When La4InTe3 in I4/mmm is calculated with r2SCAN+rVV10, the shear modulus is 29 GPa and the Young's modulus is 73 GPa.
We ran r2SCAN on the (111) face of cubic Co3Se4 and found that its adsorption energy of F by r2SCAN is 1.107 eV.
When Co2Al5 in P63/mmc is calculated with r2SCAN, the spin polarisation of the current, negative for the minority spin is 0.00 %, the lowest plasma frequency of any direction is 1.77 eV, the highest plasma frequency of any direction is 2.47 eV, the resistivity times mean free path is 46.2 10⁻¹⁶ Ω m², the resistivity times mean free path, along the best axis is 39.8 10⁻¹⁶ Ω m² and the resistivity times mean free path, along the worst axis is 67.8 10⁻¹⁶ Ω m².
We ran r2SCAN on KMgAsO4 in R-3 and found that its density is 3.22 g/cm³, its energy above competing phases is -50 meV/atom and its cohesive energy is 4.55 eV/atom.
When the (21-31) face of Sc3PdAl3Si2 in P-62m is calculated with r2SCAN+rVV10, the surface energy is 1.71 J/m2.
When Ti-site Ru (Ru_Ti) in TiGeO4 in Cmmm is calculated with r2SCAN, against HSE06's band edges, the defect's donor level, below the conduction-band bottom is 1.48 eV, the defect's acceptor level, above the valence-band top is 2.19 eV and the defect's deepest level, from the nearer band edge is 1.41 eV.
When Hf4AlSi in I422 is calculated with r2SCAN, the volume is 19.4 Å³/atom.
When TaSe3 in P21/m is calculated with r2SCAN+D4, the exfoliation energy is 19.4 meV/Å² and the exfoliation energy without the dispersion term is 6.04 meV/Å².